We ran SevenNet-0 (machine-learned potential) on Zr4Zn3In (P4/mmm) and found that its bulk modulus K is 89 GPa.

When RbAgH3 (I4/mmm) (on the lattice of KAgH3) is calculated with PBEsol (remark: without LO-TO splitting), the ω_max(Γ) is 1428 cm^-1.